Compound  Case  Functional  Remark  Result
transition state for the abstraction channel leading to SiHCl2 + GeH3Cl in the gas-phase reaction of SiHCl3 with GeH3  doublet pathway  ωB97X-D3(BJ)  -  breaking Si–Cl bond length 2.40 Å; order of the breaking silicon-chlorine bond from Mayer analysis 0.61; Ge-Cl distance (forming bond) 2.38 Å; MBO of the forming Ge–Cl bond 0.62
SiI3CH2CHCH2 on Co/Si-terminated CoSi2(110)  -  detailed balance with unit sticking on r2SCAN+rVV10//rev-vdW-DF2  the same calculation in rev-vdW-DF2 missed its lab check on binding energies  log10 of the thermal desorption rate constant k_des in s⁻¹ at 200 °C -0.3; log10 of the thermal desorption rate constant k_des in s⁻¹ at 300 °C 3.3; log10 of the thermal desorption rate constant k_des in s⁻¹ at 400 °C 5.8